| Crystal | Symmetry | Case | Functional | Result |
|---|---|---|---|---|
| Nb4V12BeSiB8 | P4/mcc | (112) surface | r²SCAN | work function 3.91 eV |
| Co3NiAlSi3 | P21, monoclinic | - | r²SCAN | bulk modulus 222 GPa |
| Co2FeSe3 | P21/m, monoclinic | - | r²SCAN+rVV10 | formation energy -0.29 eV/atom |
| Ag2OF | P2/m, monoclinic | - | r²SCAN | magnetic moment 0.00 μB/atom |
| FeIrPd2 | P4/mmm, tetragonal | - | r²SCAN | volume 14.1 Å³/atom |
| Sn2VO4F | P21/c, monoclinic | - | r²SCAN+rVV10 | density 5.79 g/cm³; energy above competing phases 31 meV/atom; cohesive energy 5.22 eV/atom; states at Fermi level 0.08 per eV per atom |
| CuNiO3 | R-3 | double counting: following, bands: r2scan, kelvin: 600 | r²SCAN+DMFT at 600 K | magnetic ions' share of the states at the poorer edge of the gap by DMFT, taken as 0 if there is no gap or a wide band sets it 26 % |
| MnFeGe(0001) surface | P-3m1, trigonal | - | r²SCAN | surface energy 1.18 J/m2 |
| Y4O5 | C2/m, monoclinic | - | r²SCAN | magnetic moment 0.00 μB/atom |
| Sc4ZrN2 | C2/m | - | r²SCAN | volume 16.9 Å³/atom |
| ZrNb3Mn8(010) surface | Cm, monoclinic | - | r²SCAN | surface energy 2.14 J/m2 |
| CuZrO3 | P21 | - | r²SCAN | largest atomic moment 0.58 μB; magnetisation 0.00 T; lead of parallel spins over the best other order -67 meV per magnetic atom |
| Hf4PtSi5 | Pmmn, orthorhombic | - | r²SCAN | density 10.73 g/cm³; energy above competing phases 43 meV/atom; cohesive energy 6.27 eV/atom; states at Fermi level 0.26 per eV per atom |
| ZrTcO4 | I-4m2, tetragonal | - | r²SCAN | magnetic moment 0.00 μB/atom |
| TiV2N3(01-12) surface | P-3m1, trigonal | - | r²SCAN | work function 3.16 eV |
| CoPd4Ga3 | Pbam, orthorhombic | - | r²SCAN | magnetic moment 0.00 μB/atom |
| La4Mo6O19 | I23, cubic | - | r²SCAN | density 6.44 g/cm³; energy above competing phases 8 meV/atom; cohesive energy 6.31 eV/atom; states at Fermi level 0.09 per eV per atom |
| Ni2Pd4Cu3 | I4/mmm, tetragonal | element: Ni, hole: whole | r²SCAN, with a whole hole | cross-section at the first peak of the Ni K edge with a whole hole 0.0274 Mb |
| ZnBeSiO4 | R3, rhombohedral | - | HSE06 | theoretical band gap 6.10 eV |
| Sr4CaSi2 | Pnma, orthorhombic | spin-restricted | r²SCAN | formation energy -0.23 eV/atom |
| V2CoH6 | Immm, orthorhombic | - | r²SCAN | largest atomic moment 1.32 μB; magnetisation 0.00 T; size of the spin polarisation at Fermi level 0.00 % |
| VCu3P2 | P4/nmm | - | r²SCAN+rVV10 | volume 13.6 Å³/atom |
| Zr3Se5 | Fddd, orthorhombic | - | r²SCAN+rVV10 | density 5.82 g/cm³; energy above competing phases 5 meV/atom; cohesive energy 5.52 eV/atom; states at Fermi level 0.37 per eV per atom |
| NiAu2As2 | P2/m, monoclinic | - | PET-MAD, harmonic, on a structure that the potential relaxed and DFT didn't | lowest optical phonon at Γ (negative if imaginary) by a learned potential 7 cm⁻¹; highest phonon at Γ without the LO shift by a learned potential 299 cm⁻¹; lowest phonon among the waves that double the cell (negative if imaginary) by a learned potential 3 cm⁻¹; most imaginary phonon (negative, or 0 if there is none) by a learned potential 0 cm⁻¹; top of the phonon spectrum by a learned potential 299 cm⁻¹; mean phonon frequency by a learned potential 151 cm⁻¹ |